{"formula": "elemental silicon (Si)", "sg": "Fd3̄m, No. 227", "case": "Zn_Si at the 90° Shockley partial, Burgers vector 1/6⟨112⟩, line along ⟨110⟩, glide plane (111), core structure: glide set, with the double-period reconstruction, one defect per 15.4 Å of line", "xc": "DFT-r2SCAN", "distance from Zn to its nearest atom (at the core, charge 0) [Å]": 2.39, "Löwdin charge of Zn (at the core, charge 0) [e]": 1.22, "distance of its best site from the core's centre (charge 0) [Å]": 0.9, "excess Voronoi volume of its best site in the clean core (charge 0) [%]": 2.3}